Calculated properties

| Crystal | Symmetry | Method | Result |
|---|---|---|---|
| C$_{12}$H$_9$F$_3$N$_2$Si | P-1 | r2SCAN+rVV10 | m$_e$* (DOS) 5.1 mₑ; effective density of states in the conduction band at 300 K 2.9e+20 cm⁻³; energy offset of the second conduction band from the first 0.38 eV; hole mass 1.8 mₑ; m$_h$* (DOS) 3.0 mₑ; N$_v$ at 300 K 1.3e+20 cm⁻³ |
| Sr$_2$VS$_4$ | P2$_1$/m | r2SCAN+rVV10 | m$_e$* (DOS) 11 mₑ; effective density of states in the conduction band at 300 K 8.9e+20 cm⁻³; energy offset of the next same-spin conduction band 0.01 eV; hole mass 3.2 mₑ; m$_h$* (DOS) 4.4 mₑ; N$_v$ at 300 K 2.3e+20 cm⁻³ |
| CsDy(SeO4)2 | P-3 | r2SCAN meta-GGA | m$_e$* (DOS) 0.61 mₑ; effective density of states in the conduction band at 300 K 1.2e+19 cm⁻³; energy offset of the second conduction band from the first 1.13 eV; hole mass 9.6 mₑ; m$_h$* (DOS) 16 mₑ; N$_v$ at 300 K 1.6e+21 cm⁻³ |
| K2ThI6 | P-31m | r2SCAN+rVV10 | m$_e$* (DOS) 19 mₑ; effective density of states in the conduction band at 300 K 2.1e+21 cm⁻³; energy offset of the second conduction band from the first 0.03 eV; hole mass 1.9 mₑ; m$_h$* (DOS) 2.9 mₑ; N$_v$ at 300 K 1.2e+20 cm⁻³ |
| GaPSe$_4$ | C2/c | r2SCAN+rVV10 | m$_e$* (DOS) 0.65 mₑ; effective density of states in the conduction band at 300 K 1.3e+19 cm⁻³; energy offset of the second conduction band from the first 0.83 eV; hole mass 2.7 mₑ; m$_h$* (DOS) 3.9 mₑ; N$_v$ at 300 K 1.9e+20 cm⁻³ |
| Ag$_3$AsSe$_4$ | Pmn2$_1$ | r2SCAN+rVV10 | m$_e$* (DOS) 0.14 mₑ; effective density of states in the conduction band at 300 K 1.4e+18 cm⁻³; energy offset of the second conduction band from the first 0.55 eV; hole mass 1.1 mₑ; m$_h$* (DOS) 2.4 mₑ; N$_v$ at 300 K 9.5e+19 cm⁻³ |
| Ge2TeS | P21/m | r2SCAN meta-GGA | m$_e$* (DOS) 0.60 mₑ; effective density of states in the conduction band at 300 K 1.2e+19 cm⁻³; energy offset of the second conduction band from the first 0.39 eV; hole mass 0.18 mₑ; m$_h$* (DOS) 0.34 mₑ; N$_v$ at 300 K 4.9e+18 cm⁻³ |
| MgTiNi$_2$Bi$_2$ | I-42d | r2SCAN meta-GGA | m$_e$* (DOS) 3.2 mₑ; effective density of states in the conduction band at 300 K 1.4e+20 cm⁻³; energy offset of the second conduction band from the first 0.00 eV; hole mass 0.77 mₑ; m$_h$* (DOS) 0.83 mₑ; N$_v$ at 300 K 1.9e+19 cm⁻³ |
| scheelite-type NH$_4$TcO$_4$ | - | r2SCAN+rVV10 | m$_e$* (DOS) 3.3 mₑ; effective density of states in the conduction band at 300 K 1.5e+20 cm⁻³; energy offset of the second conduction band from the first 0.00 eV; hole mass 6.5 mₑ; m$_h$* (DOS) 12 mₑ; N$_v$ at 300 K 9.9e+20 cm⁻³ |
| Li$_2$MoCl$_6$ | R-3 | r2SCAN+U+rVV10 | m$_e$* (DOS) 1.2 mₑ; effective density of states in the conduction band at 300 K 3.3e+19 cm⁻³; energy offset of the next same-spin conduction band 2.80 eV; energy of the opposite-spin conduction band minimum above the CBM 1.30 eV; hole mass 2.8 mₑ; m$_h$* (DOS) 4.9 mₑ |
| soluble anhydrite (CaSO$_4$) | P6$_2$22 | r2SCAN meta-GGA | m$_e$* (DOS) 0.65 mₑ; effective density of states in the conduction band at 300 K 1.3e+19 cm⁻³; energy offset of the second conduction band from the first 1.34 eV; hole mass 4.7 mₑ; m$_h$* (DOS) 4.2 mₑ; N$_v$ at 300 K 2.1e+20 cm⁻³ |
| CdZnS$_2$ | P-4m2 | r2SCAN meta-GGA | m$_e$* (DOS) 0.18 mₑ; effective density of states in the conduction band at 300 K 1.9e+18 cm⁻³; energy offset of the second conduction band from the first 1.92 eV; hole mass 0.74 mₑ; m$_h$* (DOS) 1.5 mₑ; N$_v$ at 300 K 4.6e+19 cm⁻³ |
| MnHfBr$_6$ | P-31c | r2SCAN+U+rVV10 | m$_e$* (DOS) 9.0 mₑ; effective density of states in the conduction band at 300 K 6.8e+20 cm⁻³; energy offset of the next same-spin conduction band 0.01 eV; hole mass 8.5 mₑ; m$_h$* (DOS) 16 mₑ; N$_v$ at 300 K 1.6e+21 cm⁻³ |
| C$_9$H$_9$NO$_2$S | P-1 | r2SCAN+rVV10 | m$_e$* (DOS) 8.5 mₑ; effective density of states in the conduction band at 300 K 6.2e+20 cm⁻³; energy offset of the second conduction band from the first 0.02 eV; hole mass 4.5 mₑ; m$_h$* (DOS) 7.0 mₑ; N$_v$ at 300 K 4.7e+20 cm⁻³ |
| NbON | Fdd2 | r2SCAN meta-GGA | m$_e$* (DOS) 1.1 mₑ; effective density of states in the conduction band at 300 K 2.9e+19 cm⁻³; energy offset of the second conduction band from the first 0.51 eV; hole mass 0.98 mₑ; m$_h$* (DOS) 1.7 mₑ; N$_v$ at 300 K 5.7e+19 cm⁻³ |
| PmCuPBr | R-3m | r2SCAN+rVV10 | m$_e$* (DOS) 1.7 mₑ; effective density of states in the conduction band at 300 K 5.7e+19 cm⁻³; energy offset of the second conduction band from the first 0.79 eV; hole mass 2.0 mₑ; m$_h$* (DOS) 3.6 mₑ; N$_v$ at 300 K 1.7e+20 cm⁻³ |